PbSiPAs in R3m, rhombohedral by LDA → minimum optical phonon frequency ω_min at the Γ point (imaginary modes negative) 52.94 cm^-1